Calculated properties

We ran HSE on substitutional Tc on the Ga site in GaInO$_4$Zn (P2/m) (Ga and Zn ordered in rows, charge 0, spin 2, about Cs symmetry, nucleus: In with 6 O at 2.14 to 2.22 Å, 3.64 Å from the atom with the most spin, mean of 2 alike) (remark: the isotropic part lacks core polarization) and found that its isotropic hyperfine coupling constant a_iso for ¹¹⁵In is 19.9 MHz and its axial hyperfine parameter b for indium-115 (with A∥ = a + 2b) is 1.01 MHz.